DFT results

When the P knock-on in indium phosphide (InP) (F-43m, No. 216) (single 9.09 eV recoil event, 4 In nearest neighbours, 144-atom supercell at 0 K, initial velocity ~3° from [111] and 68° from the vector to one of those neighbours, aimed to miss the In atom 4.4 Å ahead by 2.2 Å) is calculated with r2SCAN molecular dynamics, the displacement of the primary knock-on atom from its lattice site at 437.81 fs is 2.86 angstrom.